Compound & Symmetry & System & Functional & Remark & Result \\
\hline
CsInO$_2$(11$\bar{2}$0) surface & P6$_3$/mmc, hexagonal & 5.1 Å thick film & PBEsol & - & surface energy σ 0.53 J/m² \\
MgScGaO$_4$ & R3m, rhombohedral & - & RPBE & doubtful: it includes the strain energy of another functional's geometry & E$_{form}$ -2.52 eV per atom \\